DFT results

compound  system  theory  remark  log10(r/s⁻¹) for barrier crossing per vacant site from the gas at 1 Torr and 25 °C  log10(r/s⁻¹) for barrier crossing per vacant site from the gas at 1 Torr and 250 °C  log10(r/s⁻¹) for barrier crossing per vacant site from the gas at 1 Torr and 600 °C  log10 k (k in s⁻¹, reaction from the adsorbed state, 25 °C)  log10 k (k in s⁻¹, reaction from the adsorbed state, 250 °C)
amorphous SiO2 slab carrying 4.1 F atoms per nm² of surface  etch step (*O)2SiF2 + CF2(g) → (*O)SiF2-CF2-*O (CF2 inserting into the Si-O back bond; once the site has reacted with 1 HF), initial bond lengths of one Si at the site: Si–F 1.56, 1.57 Å and Si–O 1.60, 1.60 Å, 1.60 Å bond cleaved, 1.45 nm² cell  transition-state theory on rev-vdW-DF2//r²SCAN+rVV10  r2SCAN+rVV10 missed its lab check on barriers; one patch of a glass that a learned potential made; one site of one small amorphous model; the surface is metastable, as it has a lower form  -5.0  -2.5  -1.0  2.2  5.7
slab of Ge(111) whose top-layer atoms are each capped with one H  etch step (*Ge)SiF3 + HCl(g) → *GeH + SiClF3(g) (HCl breaking the last Si-Ge back bond), A_cell = 1.25 nm²  transition-state theory on HSE06-D3(BJ)//r²SCAN+rVV10 with a ωB97M-V cluster correction  r2SCAN+rVV10 missed its lab check on barriers  -24.4  -12.7  -6.4  -18.3  -5.6